Formula; Space group; Theory; Atomic volume [Å3/atom]
KRbPd3Te4; Fdd2; r2SCAN; 31.3